Computed values

Within DD-PBE0 on HSE06 geometries, carbon replacing oxygen (C_O) in cubic indium sesquioxide (charge +3, spin 1/2, about C1 symmetry, nucleus: In with 5 O at 2.09 to 2.14 Å, 3.64 Å from the atom with the most spin) (remark: this charge is never the stable one) is found to have a C_Q(¹¹⁵In) of 226 MHz and an atomic spin population (Voronoi partitioning) of 0.003 electrons.